DFT results

* Janus PtSSe, atomically thin sheet, 1 ML: r2SCAN+rVV10 theoretical minimum direct band gap 1.864 eV